DFT results

* ScCrO<sub>4</sub> in I4<sub>1</sub>/amd, No. 141: r2SCAN G-modulus 44 GPa, modulus of elasticity in tension 120 GPa
* K<sub>4</sub>SrU<sub>3</sub>O<sub>12</sub> in Im-3m, No. 229: r2SCAN G-modulus 49 GPa, modulus of elasticity in tension 126 GPa
* WMoC<sub>2</sub> in P-6m2, No. 187: PBE G-modulus 262 GPa, modulus of elasticity in tension 635 GPa
* BeO in P42/mnm: PBE G-modulus 130 GPa, modulus of elasticity in tension 320 GPa; vs experimental value: BeO (P63mc): shear modulus = 145 GPa (ceramic, sample density 2.84 g/cm3, not fully dense), Young's modulus = 310 GPa (ceramic)